Computed values

bare W(110), F atom (bonded to C; one of 3 alike) of intact adsorbed CF3COOH, coverage 0.88 per nm² by r2SCAN+rVV10 → bond length F-C 1.34 Å, height above the adsorbate-free surface's top heavy atom 3.6 Å
bare θ-TaN(0001), ending in Ta, F atom (in C5HF6O2; bonded to C; one of 6 alike) of reacted hexafluoroacetylacetone (enol) (split into C5HF6O2 (on Ta) and H (on Ta)), adsorbed at a surface density of 1.12 × 10¹⁴ per cm² by r2SCAN+rVV10 (remark: the surface is metastable, as it has a lower form; other products may be lower) → bond length F-C 1.35 Å, height above the adsorbate-free surface's top heavy atom 3.2 Å